First-principles data

crystal  symmetry  case  method  result
MnRh2Ge  I4/mmm  -  DFT-r2SCAN  volume 13.8 Å³/atom
AlNa3As2  Ibam  without spin polarization  DFT-PBE  calculated band gap 0.84 eV
PtK4TeSe4  Pmmm  -  r2SCAN+rVV10  calculated band gap 0.86 eV
Cs2ZnSiS4  Imm2  -  DFT-HSE06  calculated band gap 4.42 eV